First-principles data

Compound & Symmetry & Case & Theory & Spherically averaged electron mobility μ$_{n}$ (300 K) [cm² V⁻¹ s⁻¹] & Mean μ$_{e}$ in the strained plane at room temperature [cm² V⁻¹ s⁻¹] & Cross-plane electron mobility (normal to the strained plane, 300 K) [cm² V⁻¹ s⁻¹] & Hole mobility at room temperature averaged over x, y and z [cm² V⁻¹ s⁻¹] & ⟨μ$_{h}$⟩ in the strained plane (300 K) [cm² V⁻¹ s⁻¹] & Mobility of holes along the normal to the strained plane at room temperature [cm² V⁻¹ s⁻¹] \\
\hline
tetragonal ScInAl$_{2}$N$_{4}$ & P$\bar{4}$m2 & ε$_{biax}$ = +0.8% in the (001) plane & PBEsol on HSE06 bands + spin-orbit coupling & 786.2 & 770.7 & 817.1 & 34.30 & 39.45 & 24.00 \\